Calculated properties

amorphous InGaZnO4, O atom (bonded to 1 Ga and 2 Zn; 2.85 Å from the defect) at an O vacancy holding one H (charge +1; as H on metal; the missing O was bonded to 2 Ga and 1 Zn; nearest metals Ga at 1.8 Å, Zn at 2.0 Å, Ga at 2.8 Å, In at 2.9 Å and In at 3.4 Å) by HSE06 on r2SCAN geometries (remark: such values missed their lab check; a learned potential made the glass; includes a lasting rearrangement of the glass; the sign means little, as η is near 1) → ¹⁷O C_Q -3.27 MHz